Calculated properties

Within PBEsol ΔSCF on r2SCAN+rVV10 geometries, an F atom (bonded to Mo; one of 5 alike) of intact adsorbed MoF6 on β-Si3N4 (0001) with surface densities of 6.0 nm⁻² for OH and 6.0 nm⁻² for NH (coverage 0.67 per nm²) (remark: not checked against measurements; the surface is metastable, as it has a lower form; a bond of the surface opens; less sure, as electrons probably drifted into a level that the hole pulls down) is found to have a core-level F 1s binding-energy shift (relative to F bonded to Mo in gaseous MoF6) of -3.05 eV.